{"compound": "AgCd2AlSe4", "space_group": "I-42m", "method": "full matrix elements in PBEsol, on HSE06's bands", "hole mobility calculated with full matrix elements [cm2/V·s]": 30}
{"compound": "orthorhombic LiNbN2", "space_group": "Pnma, no. 62", "method": "DD-r2SCANH with spin-orbit coupling", "theoretical VBM–CBM gap [eV]": 2.15}
{"compound": "rhombohedral In7Te10", "space_group": "R32, no. 155", "method": "HSE06 hybrid DFT", "theoretical VBM–CBM gap [eV]": 1.77}
{"compound": "tetragonal Mn6Ga2C", "space_group": "P4/mmm, no. 123", "method": "r2SCAN meta-GGA", "relative gain in the moments on expanding the lattice by 1% in volume [%]": 0.77}
{"compound": "L21 Co2FeAl", "method": "r2SCAN meta-GGA", "net magnetization [μB/atom]": 1.25, "experimental value": "saturation moment per atom = 1.38 μB (at 4.2 or 5 K)"}
{"compound": "rhombohedral CuFeO3", "space_group": "R-3, no. 148", "system": "(2-1-13) face", "method": "r2SCAN+U", "remark": "perhaps lowered by a distortion", "γ_surf [J m-2]": 1.53}
{"compound": "zinc-blende GaAs", "space_group": "F-43m, no. 216", "method": "r2SCAN+rVV10", "mass density [g/cm3]": 5.33, "ΔE vs. competing phases [meV atom⁻¹]": -437, "cohesion energy [eV/atom]": 3.48, "experimental value": "density = 5.31 g/cm³ (crystalline), cohesive energy = 3.17 eV per atom (enthalpy of atomisation)"}
{"compound": "monoclinic RbAgHfTe3", "space_group": "P21/m, no. 11", "method": "HSE06 hybrid DFT", "theoretical VBM–CBM gap [eV]": 0.85}